Computed values

Cr$_6$C (C2/m)
functional: r²SCAN
magnetic moment: 0.00 μB per atom

ScW7 (P4/mmm)
functional: r²SCAN
magnetic moment: 0.00 μB per atom

Sc2Fe3Si3 (Cmmm)
functional: r²SCAN
remark: the magnetic order is undecided
magnetic moment: 0.00 μB per atom

Mg$_9$FeO$_{10}$(OH)$_2$ (P3m1)
functional: r2SCAN+rVV10
magnetic moment: 0.00 μB per atom